First-principles data

Hf2Cr3Al [R-3m] | r2SCAN with spin–orbit coupling | local orbital moment on Hf with [0.50 1 −0.71] as the spin quantisation axis -0.008 μ_B | local orbital moment on Cr with [0.50 1 −0.71] as the spin quantisation axis -0.041 μ_B | local orbital moment on Hf with [0.50 1 0.17] as the spin quantisation axis -0.006 μ_B | local orbital moment on Cr with [0.50 1 0.17] as the spin quantisation axis -0.047 μ_B